DFT results

[PBEsol ΔSCF on HSE06+D3(BJ) geometries] monolayer WSe2 capped with amorphous HfO2, Hf atom (bonded to 6 O at 1.98 to 2.34 Å; 2.4 Å from the defect's centre; 2.5 Å into the amorphous HfO2 from the interface) at an O vacancy (charge +2; 1.5 Å into the amorphous HfO2 from the interface) in a stack (remark: atoms' shifts narrowly missed their lab check; one small model of the interface; includes a wider rearrangement of the stack; the frozen core made Hf's shifts 21% too large in test molecules): hafnium 4f binding energy minus its average over the interior of the amorphous HfO2 lacking the defect = 0.20 eV, Hf 4f ΔBE (initial-state part, ref. mean BE inside a-HfO2 without the defect) = 0.21 eV, ΔBE(Hf 4f), final-state component, w.r.t. avg. BE inside defect-free a-HfO2 = -0.01 eV
[r2SCAN meta-GGA] ZrSi2 [Cmcm], Ni_Zr defect: Bader charge on Ni = -0.53 e, Ni magnetic moment = 0 Bohr magnetons, defect relaxation volume = -4.3 Å3, shortest nickel-silicon distance = 2.26 angstrom
[DFT (PBEsol)] WSi2, [1-11] step on the (110) surface, C11b structure, unreconstructed single-layer step on the vicinal (4 3 -1) surface, 13.7 Å terraces, second-lowest-energy edge termination (PBEsol, midway chemical potentials), least-coordinated atom Si with 5 neighbours, 1 excess Si atom per period relative to bulk plus terraces, for the Si atom with 7 neighbours within 3.13 Å: outward relaxation perpendicular to the vicinal surface relative to the bulk-terminated position = -0.02 angstrom, average bond length change relative to bulk = -0.1 %
[DFT (PBEsol)] Sb_5 on clean TiC(100), unreacted adsorbed state (remark: the same calculation in r2SCAN+rVV10 missed its lab check): energy change on going from the flat-lying to the heaped or upright form = 1.18 eV
[RPBE//rev-vdW-DF2] reaction Mo(CH2CHCH2)Cp(CO)2* → Mo(CH2CHCH2)(CO)2* + (Cp)* on Mo(321) (remark: an adsorbate's ring lies on the surface, and has nearly left its metal): reaction barrier measured from the adsorbed reactant = 0.44 eV
[DFT (PBEsol)] zinc-blende ZnS(110) with 1 ML of H2S (one per surface Zn), one-third dissociated into SH and H, band of the S-H stretch of weakly hydrogen-bonded SH2 bonded to Zn (one mode per cell) at the reacting site after the step S-H* + HfCl4 → S-HfCl3* + HCl, cell covering 1.2 square nanometres (remark: the product may have lower forms): mean bond length ⟨r⟩ of the stretching bonds = 1.395 angstrom
[r2SCAN+rVV10] CuInP2S6-type AgGaP2Se6 monolayer, optimized after seeding polar displacements (remark: this method missed its lab check; it has no polar well): upward off-centering of the mobile cation from the layer center = 0.000 angstrom
[r2SCAN+rVV10] polar orthorhombic (Pca21) Hf0.5Zr0.5O2 with S on 1.56% of the anion sites, stress-free, one quasi-random Hf16Zr16O63S cell, lowest unconstrained path found for polarization reversal in 32 formula units: VTS per cation = 33.72 Å3, theoretical electronic band gap (at the transition state) = 3.76 eV
[LAK on r2SCAN geometries] amorphous In-Ga-O with In:Ga = 2:1, In atom (bonded to 5 O at 2.08 to 2.27 Å), quenched, defect-free, sample ID 3 (remark: such values missed their lab check, which had only other elements; a learned potential made the glass): ¹¹⁵In nuclear quadrupole coupling constant (C_Q) = 333 MHz
[r2SCAN-D4//ωB97X-D3(BJ)] an intermediate of the gas-phase ligand exchange Nb(CH3)3F2 + Al(CH3)3 → Nb(CH3)4F + Al(CH3)2F, singlet, with both the old and the new bonds (remark: not checked against measurements): 298 K enthalpy referenced to the isolated reactants = -49.9 kJ/mol
[r2SCAN+rVV10] O3 adsorbed on bare Cu(110), coverage 0.93 per nm², intact (remark: at best metastable, as a reacted form is lower in r2SCAN+rVV10): surface deformation energy = 0.17 eV, deformation energy of the adsorbate = 1.23 eV, ΔE_int of the deformed adsorbate and slab = -5.19 eV, nonlocal dispersion contribution to the adsorption energy = -0.22 eV, change in zero-point vibrational energy on adsorption = 0.01 eV, harmonic wavenumber of the highest-frequency adsorbate mode = 798 1/cm
[r2SCAN meta-GGA] Co [P63/mmc], biaxial tension, εxx = εyy, σzz = 0, z ⊥ (0001): mean in-plane Cauchy stress at a biaxial strain of 9% = 21.2 GPa, mean in-plane Cauchy stress at a biaxial strain of 9.5% = 21.5 GPa, mean in-plane Cauchy stress at a biaxial strain of 10% = 21.7 GPa, mean in-plane Cauchy stress at a biaxial strain of 10.6% = 21.8 GPa, mean in-plane Cauchy stress at a biaxial strain of 11.1% = 21.9 GPa, mean in-plane Cauchy stress at a biaxial strain of 12% = 21.8 GPa
[r2SCAN meta-GGA] CsCl-type NiAl bicrystal with Mo-for-Ni substitution at its Σ5 (310)[001] symmetric tilt boundary, areal solute density 1.29 atoms/nm² (remark: not checked against measurements): segregation energy relative to the equivalent site in bulk NiAl (negative if bound), most stable site = -1.14 eV
[B3LYP-D4/C-PCM] hydrolysis of the Si-Si bond in Si(SiH3)(OH)2-SiH3 (a cluster model of silicon) in aqueous solution, direct reaction in pure water with 2 more waters included explicitly, no intermediate adduct (remark: this method missed its lab check; a lower path may exist): Gibbs free energy increase at 25 °C between the two points that define the ωB97M-V barrier = 109.0 kJ/mol
[LAK] Ti on Si's site in a stack of amorphous HfO2 and amorphous SiO2 between TiN(001) electrodes with 1.7 more O per nm², 2.8 Å from the electrode's outer plane at interface 2 (with the amorphous SiO2), at a site bonded to 4 O, 8.6×10¹³ per cm² (remark: one site in one model; only its sign was checked against measurements): ΔΦe, positive for increasing effective work function = 0.10 eV
[HSE06 on r2SCAN geometries] As-doped InGaZnO4 (R3m, 11.1% of In sites substituted, 1.4×10²¹ cm⁻³), ordered uncharged dopants of point symmetry m, crystal with separate gallium and zinc layers, r2SCAN-optimized lattice of the undoped material, spin-orbit effects ignored (remark: not checked against measurements): theoretical energy gap of the pure host crystal = 2.995 eV